Simulation summary

SiO2/Si(110) interface, Si dangling bond (backed by three Si, a centre of the Pb family) near the interface, 0.9 Å into the Si from interface 1, total charge 0, reaction: Si• + NH3 → Si-NH2 + H
functional: RPBE
remark: one path at one site in one model; the released atom ends up bonded, not free; an end point may not be fully relaxed; the path dips below its start; not checked against measurements
energy of the initial state relative to the neutral dangling bond alone and NH3 in the gas: 0.96 eV